- thermal ALD cycle Rh(CH₂CHCH₂)(CO)₂/purge/O₃/purge/H₂/purge for Rh growth on Rh(111), doses: 10 Pa for 2 s then 100 Pa for 10 s then 100 Pa for 10 s, with 5 s purges: a mean-field microkinetic model on RPBE//rev-vdW-DF2 (worse than guessing on published processes) (remark: this model missed its lab check; the model has no sink for the precursor's carbon, so any that stays limits growth; no growth of Rh; that may be false, as this functional puts deposition too far uphill; not yet steady) net Rh loading per cycle at T = 100 °C 0.11 atoms/nm²